Calculated properties

PBE predicts that HfZr (P-6m2) has a volume of 23.0 Å³ per atom. PBE+U gives Eu2Co12Ni3Cd2 (R-3m, No. 166) a volume of 13.8 Å³ per atom. SevenNet-l3i5+D3(BJ) (machine-learned potential) predicts that Mg2TiSiO6 (R3, No. 146) has a volume of 9.6 Å³ per atom. PBE predicts that Bi2ScAlO6 (P4/mmm, No. 123) (at 8 GPa) has a volume of 11.7 Å³ per atom.